Al4Ga2Sb5As (space group R3)
functional: r2SCAN
mean electron mass: 0.16 m_e

BaSrSe2O6 (space group R-3)
functional: LDA
mean electron mass: 1.08 m_e

NaScBi2O6 (space group R3)
functional: LDA
mean electron mass: 0.50 m_e

Ba2Y2O5 (space group Ima2)
functional: PBEsol
mean electron mass: 0.50 m_e